α-cristobalite SiO$_{2}$(101) slab with 4.9 single Si–OH groups per square nanometer of surface, reaction O-H* + ZnMe2 → O-ZnMe* + CH4 (first ligand exchange), 1.63 nm² cell; r²SCAN+rVV10; H-C distance at the transition state (a bond that the reaction forms): 1.42 Å; Zn-O distance at the transition state (a bond that the reaction forms): 2.22 Å; O-H distance at the transition state (a bond that the reaction breaks): 1.23 Å; Zn-C distance at the transition state (a bond that the reaction breaks): 2.11 Å; lower bound on the transition state's imaginary frequency: 1112 cm-1